Computed values

2H-AlCuO2, (11-20) face, 5.7 Å thick film by DFT (PBEsol) => theoretical bandgap energy 1.57 eV